At the HSE06 (on a learned potential's structures, which DFT didn't relax again where its forces were small, with any size correction from that potential's own relaxations, and in HSE06's lattice) level, LiFeO2 in Fd-3m (ion: Li, by: vacancy, directions: 1) shows a migration barrier for Li by vacancies along the easiest path, by HSE06 of 0.27 eV.
According to HSE06, Cd2SnO4 in Pbca has a calculated least direct gap of 2.01 eV and a calculated band gap with spin-orbit coupling of 2.01 eV.